First-principles data

SCAN+rVV10 gives SiGeCl4 (Pmn21, orthorhombic) a mixing energy relative to SiCl2 and GeCl2 in the Pnma structure of 0.614 meV/atom.